Calculated properties

HSE12s predicts that GaAlS₃ in #9 (remark: doubtful: it includes the strain energy of another functional's geometry) has an energy of mixing ΔE_mix (reference states: Ga₂S₃ and Al₂S₃, both in space group Cc) of 1.749 meV per atom.